First-principles data

Calculations on SnWMoS6 (space group No. 8) with DFT-HSE06 yield a computed VBM–CBM gap of 0.9 eV. Calculations on Ta7Mo (space group No. 65) ((010) biaxial strain, ε = -0.8%) with EAM (force field) yield a strain energy of 1.669 meV atom⁻¹ and a direction-averaged in-plane stress σip (positive for tension) of -1.893 GPa. Calculations on Cu2ZnI4 (space group P-42m) with AM05 (remark: without LO-TO splitting) yield an ω_max(Γ) of 172 cm⁻¹. Calculations on Cd2Mg2S3Se (space group Pmm2) with GW (G₀W₀@r2SCAN) yield a computed min. direct gap of 3.188 eV. With PET-OMAD-S (machine-learned potential), we obtain for MgCd3S3Se (space group No. 8) an E_form of -0.8 eV/atom. Calculations on YNbO4 (space group I41/amd) (+1.5% shear strain between [100] and [001]) with DFT-r2SCAN (remark: without LO-TO splitting) yield an ω_max(Γ) of 908 cm⁻¹. As measured, unstrained YNbO4 (M fergusonite (monoclinic), C2/c) has a highest zone-centre phonon of 815 cm⁻¹ (powder, Raman-active modes only, Raman spectroscopy). With vdW-DF2, we obtain for LaTi2Ir2 (space group No. 139) an E_form of -0.9 eV/atom. Calculations on Cu2CdSnS2Se2 (space group Fmm2) with PET-OMat-S (machine-learned potential) yield a lowest optical-branch frequency at the BZ center (negative for an imaginary mode) of 49.79 cm⁻¹. With DFT-HSE06, we obtain for CdLuAsS (space group No. 160) a D_calc of 5.647 g/cm^3, an average nearest-neighbor distance ⟨dNN⟩ of 2.594 Å, a unit-cell parameter a of 4.357 Å, a length of lattice vector c of 21.16 Å and a mean bond length between the Lu site and its 4 nearest neighbours of 2.670 Å. Calculations on PtS2Cl6 (space group No. 2) (at 8 GPa) with r2SCAN+D3(BJ) yield a lowest optical-branch frequency at the BZ center (negative for an imaginary mode) of 78.97 cm⁻¹. With PBEsol+DMFT, we obtain for CoAuAg2 (space group No. 160) a maximum dynamically screened moment of a d shell in the paramagnetic state of 1.712 μ_B and a maximum equal-time d-shell moment of 1.897 μ_B. Calculations on Ba4Zn2Sb3P (space group No. 8) with DFT-PBEsol yield a lowest optical-branch frequency at the BZ center (negative for an imaginary mode) of 42.68 cm⁻¹.